HSE06 gives F on O's site next to Ga on Zr's site in monoclinic ZrO2 (space group P21/c) (charge +1, spin 1/2, on the O site with 3 Zr at a mean 2.09 Å, about C1 symmetry, nucleus: O with 3 Zr at 2.04 to 2.19 Å, 2.8 Å from the atom with the most spin) (remark: a lower, rearranged state exists) a principal ¹⁷O hyperfine value (smallest in size) of -0.71 MHz, a principal ¹⁷O hyperfine value (middle in size) of -1.01 MHz, a principal ¹⁷O hyperfine value (largest in size) of -17.9 MHz and a core-polarization part of the isotropic ¹⁷O hyperfine coupling of 4.66 MHz. r²SCAN predicts that Sb-doped Σ13 (320)[001] symmetric tilt grain boundary in fcc Cu (ground-state solute position, one solute per 0.69 nm² of boundary) has a shortest Sb-Cu distance from the solute of 2.72 Å, a Bader charge of the Sb solute of 0.06 e and a Voronoi volume of the Sb solute of 14.9 Å³. r2SCAN on r2SCAN+rVV10 geometries predicts that a slab model of the orthorhombic Pca21 ZrO₂ (111) surface (free-standing, 6 cation layers) (polar axis c, with 1 × (OH⁻ added on the positive face and H⁺ added on the negative face), doped with 1 Si for Zr per 46 Å² cell, dopants in the outermost cation layer at the polarization's positive face) (remark: not checked against measurements; sensitive to the arrangement of H) has a change on doping in the vacuum-level step (polarization's positive face minus polarization's negative face) of 0.28 eV. DD-PBE0 predicts that fluorine incorporated in place of oxygen in an amorphous Ga-Zn-O network (Ga-to-Zn ratio of 1 to 5) (E_F − E_CBM = 0, vs. ½F₂ and ½O₂) (remark: a learned potential made the glass; not checked against measurements) has a standard deviation over sites of the formation energy (charge +1) of 0.36 eV. LAK on r2SCAN geometries gives a Ga atom (bonded to 4 O at 1.82 to 1.86 Å) (the 2nd highest in coupling of 4 such) in amorphous gallium-zinc oxide (2:1 Ga:Zn) (defect-free, melt-quenched sample 8) (remark: such values missed their lab check; a learned potential made the glass) a quadrupole coupling C_Q of ⁷¹Ga of 12.6 MHz. RPBE//r2SCAN+rVV10 predicts that the reaction Al* + 3 F* + 3 Sn(acac)2(g) → Al vacancy + Al(acac)3(g) + 3 SnF(acac)(g) at a top Al atom (originally bonded to 6 F) on six-coordinate site of α-AlF₃(01-12) (surface unit cell of 1.92 nm²) (remark: r2SCAN+rVV10 missed its lab check on which materials etch) has an overall reaction energy per atom removed of 1.41 eV. r2SCAN+rVV10 predicts that the band of the Ru-C stretch of C bonded to O and Ru (mixed with the skeletal bend at C bonded to O and Ru; skeletal bend at Ru bonded to six C and O; one mode per cell) at the reacting site after the step Ru(chd)(CO)3 → Ru(chd)(CO)2* + CO (chd = 1,3-cyclohexadiene) on hydroxylated α-Al2O3(0001), with 15.3 bridging OH per nm² (1.4 nm² cell) (remark: the product may have lower forms) has a mean length of the stretching bonds of 1.868 Å, a Cartesian force constant between the bond's two atoms (along the bond) of 12.5 eV/Å² and a share of the named motion in the band of 28 %. ωB97X-D3(BJ) gives the gas-phase reaction MoH2Cp2 + cyclo[NHSiH2NHSiH2] → MoH(NHSiH2NHSiH3)Cp2 (second reactant: a molecular model of a silazane ring of two Si; surface modeled: silicon nitride) a Mo-H distance (broken bond, in the product) of 4.41 Å, a Mo-H Mayer bond order (broken bond, in the product) of 0.00, a Mo-N distance (new bond in the product) of 2.09 Å, a Mo-N Mayer bond order (new bond in the product) of 0.77, a Si-H distance (new bond in the product) of 1.48 Å and a Si-H Mayer bond order (new bond in the product) of 0.95. PW6B95-D3(BJ)//ωB97X-D3(BJ) predicts that gaseous Ni(tmeda)(C2H5)Cl (tmeda: tetramethylethylenediamine) (remark: a ground state's spin is unsure) has an energy of the singlet relative to the triplet of -2.2 kJ/mol. r2SCAN + Kubo-Greenwood on PBEsol geometries gives amorphous solid Ir₆₀Ta₁₅N₂₅ (melt-quenched, frozen ions) (remark: this method missed its lab check on glasses; its elements have begun to separate, so it may depend on the cell's size; a learned potential made the glass) a residual resistivity of 183 μΩ cm. DD-PBE0 on HSE06 geometries predicts that K on Ga's site in wurtzite GaN (space group P63mc) (charge -1, spin 1/2, about Cs symmetry) has a net spin on all the Ga atoms of -0.01 electrons, a net spin on all the K atoms of 0.04 electrons and a net spin on all the N atoms of 0.97 electrons. r2SCAN molecular dynamics gives one impact of a neutral 25 eV Ar atom on Si(100)-(2×1) bearing one Cl on each dimer atom, 3.4 per nm² of these then exchanged for F (impinging normally, impact parameters 1.55 Å (F, 1.5 Å above the top) and 1.89 Å (Si, at the top), slab 0 K, depth below the host's uppermost atom, negative if above) (remark: one trajectory, not a mean) a distance from the projectile to its nearest atom (at 1.2 fs) of 3.41 Å, a distance from the projectile to its nearest atom (at 7.1 fs) of 2.85 Å, a distance from the projectile to its nearest atom (at 13 fs) of 2.34 Å, a distance from the projectile to its nearest atom (at 19 fs) of 1.96 Å, a distance from the projectile to its nearest atom (at 25.2 fs) of 1.88 Å and a distance from the projectile to its nearest atom (at 31.8 fs) of 2.23 Å. r2SCAN with HSE06 band edges gives Y at the Si position (Y_Si) in Si₂CN₄ (space group Aea2) (μ_Y − μ_Y(elemental) = -5.13 eV, μ_Si − μ_Si(elemental) = -2.98 eV) (remark: the host itself is unstable; the chemical potentials are unsure; not converged with the cell's size; an unsure finite-size correction; not checked against measurements) a formation energy with Fermi level at valence band top (charge +3) of 2.17 eV. ωB97X-D3(BJ) gives the gas-phase ligand exchange Mo(CH2CHCH2)Cp(CO)2 + SiH2I2 → MoCpI(CO)2 + SiH2ICH2CHCH2 a reaction entropy at 298 K and 1 bar of 41.2 J/(mol K) and a zero-point contribution to the reaction enthalpy of -5.0 kJ/mol. PBEsol on HSE06 geometries gives Zr at the Hf position complexed with an O vacancy defect (Zr_Hf–Vac_O) in polar orthorhombic HfO₂ (space group Pca2₁) (charge -1, spin 1/2, on the O site with 4 Hf at a mean 2.18 Å, about C1 symmetry, nucleus: Zr with 6 O at 2.10 to 2.42 Å, part of the defect and with the most spin) (remark: hardly checked against measurements for such a metal; the electron may be partly the host's own; the orbital term is left out, and may be large; the isotropic part lacks core polarization) an axial ⁹¹Zr hyperfine coupling b (A∥ = a + 2b) of 9.32 MHz. rev-vdW-DF2 on r2SCAN+rVV10 geometries gives the reaction In-O + H2S → In-SH + H-O of one molecule with one In-O bond in amorphous In2O3 (at one 2.12 Å bond picked for a low transition state, with the attacked In bonded to 6 O, and the leaving O to 3 In at angles of 93° and 102° to the bond) (remark: the same calculation in r2SCAN+rVV10 missed its lab check on reaction energies; a learned potential made the glass; other bonds change too; the search is unsure in glasses with a metal; the molecule falls apart with no barrier) a reaction energy (from the free gas and the empty glass, negative if favourable) of 1.23 eV. r2SCAN+rVV10 predicts that a shorted capacitor of polar (Pca21) Hf0.5Zr0.5O2 (001) between Mo(110) electrodes (8 cation planes thick, ordered alloy, bcc Mo strained to fit the film, single domain, polarization counted from cubic fluorite, with Ge in place of all the outermost cations at its top interface, polarized toward the top interface) (remark: not checked against measurements; an interface reacted) has an out-of-plane polarization in the film's middle as a share of the bulk's of 91 %. r²SCAN gives Mo on the W site at the (114)[1-10] symmetric tilt grain boundary in C11b WSi₂ (one segregated atom for every 0.82 nm² of boundary) (remark: not checked against measurements) a segregation energy from a substitutional site in bulk WSi2 (negative if bound) (most stable site) of -0.05 eV. rev-vdW-DF2 gives SiHCl₃* on Co/Si-terminated CoSi(100) with Si* preadsorbed at 13.7 nm⁻² (1.17 nm² surface supercell) (remark: this method missed its lab check on clean surfaces) an adsorption energy (negative if bound) of -0.44 eV. r2SCAN+rVV10 gives the removal of one surface atom as H2O(g) on rutile SnO₂ (110), bare to start, with adsorbed H at 3.1 per nm² (surface unit cell of 1.29 nm²) (remark: not checked against measurements; a rebuilt layer, which a real surface needn't reach; an upper bound; electrons probably enter the slab's conduction band, so it's sensitive to the cell and method; sensitive to the slab's thickness) a removal energy (at the easiest site found, with any ligands taken from the surface) of 2.63 eV. RPBE//r2SCAN+rVV10 gives the reaction NH3(g) + C2H5* → NH2* + C2H6(g) (exchange with a surface group; the molecule's H atom bonds to the surface group's C atom, and the rest of the molecule stays on the surface) at a surface In atom on otherwise bare InN(11-20) (H bonded to a neighbouring N, A = 1.40 nm² per cell) (remark: not checked against measurements) an adsorption energy before reaction (negative if bound) of -0.98 eV, a reaction energy (from the separated reactants to the separated products) of 0.01 eV, a reaction energy (from the separated reactants to the separated products, at the best site found) of -0.45 eV, a reaction energy (from the separated reactants to the adsorbed products, before desorption) of 0.20 eV and a desorption energy of the gaseous product of -0.19 eV. HSE06 on r2SCAN geometries gives an O atom (bonded to 2 In and 2 Zn; 2.52 Å from the defect) at an O vacancy with one H 2.4 Å away (charge -1; as H on metal; the missing O was bonded to 2 In and 2 Zn; the metals nearest to the vacant site are In at 1.8 Å, Zn at 2.2 Å, In at 2.4 Å, Zn at 2.4 Å and Zn at 3.5 Å) in amorphous indium-zinc oxide (1:2 In:Zn) (remark: such values missed their lab check; a learned potential made the glass; it may ionize in a larger cell; metals trap two of the electrons, and in HSE06 such forms are almost never as stable as charge +1; the sign means little, as η is near 1) a quadrupole coupling C_Q of ¹⁷O of 2.58 MHz. ωB97M-V//ωB97X-D3(BJ) gives the gas-phase oxidative addition TaHCp2 + CH4 → TaH2(CH3)Cp2 (remark: this method missed its lab check on activation energies; strong spin-orbit coupling is left out) an activation enthalpy at 298 K (from separated reactants, singlet path) of 32.9 kJ/mol. PBE0-D3(BJ)//ωB97X-D3(BJ) predicts that the gas-phase dissociative ionization e⁻ + RuH(hfac)(CO)2 → RuH(CO)2⁺ + hfac + 2 e⁻ (hfac: hexafluoroacetylacetonato) (remark: not checked against measurements) has a thermochemical threshold energy at 0 K of 12.16 eV.